First-principles data

compound  space group  theory  remark  result
FeMo₅Ta₆  Immm  r2SCAN meta-GGA  -  electrons per atom (filled shells, Ta 5d) 3.9; band centre from the Fermi level (filled shells, Ta 5d) -2.22 eV; electrons per atom (filled shells, Mo 4d) 5.4; band centre from the Fermi level (filled shells, Mo 4d) -2.11 eV; electrons per atom (filled shells, Fe 3d) 6.8; band centre from the Fermi level (filled shells, Fe 3d) -1.94 eV
Al₂AuPtZr₂  P6̄m2  r2SCAN meta-GGA  -  electrons per atom (filled shells, Al 3p) 2.5; band centre from the Fermi level (filled shells, Al 3p) -3.04 eV
Ge₄Y₂Zn₃  Cmce  r2SCAN meta-GGA  -  absorption of a small sphere in water (400 to 700 nm) 12 μm²/μm³; absorption of a small sphere in water (700 to 1350 nm) 3.9 μm²/μm³
GaPd₅Y  P4/mmm  r2SCAN meta-GGA  -  states at the Fermi level 0.29 per eV per atom
FeSeS  Pmn21  r2SCAN meta-GGA  -  electron mass (along c) 1.4 m_e; electron mass (along a) 1.7 m_e; electron mass (along b) 1.7 m_e
Hf₂MgPd₃  P4/mmm  r2SCAN meta-GGA  -  states at the Fermi level per eV per atom of its element (Hf 5d) 1.11; states at the Fermi level per eV per atom of its element (Pd 4d) 0.23
K₂LaNpS₄  P2/m  r2SCAN+rVV10 shifted to the HSE06 gap  -  refractive index at 589 nm (perpendicular to the ab plane) 2.18; refractive index at 589 nm (along b) 2.45; refractive index at 589 nm (along a) 2.65
Rb2OsBr6  I4/mmm  r2SCAN+rVV10  -  net magnetic moment 0.00 μB per atom
La3Mg3PtIn2  P-62m  r2SCAN meta-GGA  -  quadrupole coupling size (Mg) 0.617 MHz; highest NQR line (Mg) 0.165 MHz; field gradient Vzz (In) -9.71 ×10²¹ V/m²; field gradient's asymmetry (In) 0.00; quadrupole coupling size (In) 181 MHz; highest NQR line (In) 30.2 MHz
HoNa₃O₇Si₂  P6₃/m  r2SCAN meta-GGA  4f levels left out  theoretical least direct gap 4.65 eV
C₉H₁₆N₂O₃  P1̄  r2SCAN+rVV10  -  shear modulus 7.1 GPa; Young's modulus 18.3 GPa; Poisson ratio 0.29; density 1.37 g/cm³; hydrostatic bulk modulus 14.2 GPa; universal anisotropy index 1.9
Co₃Fe  I4/mmm  r2SCAN meta-GGA  -  electrons per atom (filled shells, Fe 3d) 6.7; band centre from the Fermi level (filled shells, Fe 3d) -2.90 eV; electrons per atom (filled shells, Co 3d) 7.8; band centre from the Fermi level (filled shells, Co 3d) -2.74 eV
NiRu₅  Amm2  r2SCAN meta-GGA  -  volume 13.1 Å³ per atom
C14H13NOS  P21  r2SCAN+rVV10 shifted to the HSE06 gap  -  onset of direct absorption at 1 per μm 4.36 eV; theoretical onset above band gap 0.11 eV; onset of direct absorption at 10 per μm 4.90 eV; direct absorption at 589 nm 0.00 per μm; efficiency of an ideal solar cell 0.5 μm thick by direct absorption 0.0 %
F₆Mg₂Ni  P4₂/mnm  r2SCAN+U  -  volume 10.9 Å³ per atom
PtIn4  I4/mmm  r2SCAN meta-GGA  -  absorption of a small sphere in water (400 to 700 nm) 14 μm²/μm³; absorption of a small sphere in water (700 to 1350 nm) 4.2 μm²/μm³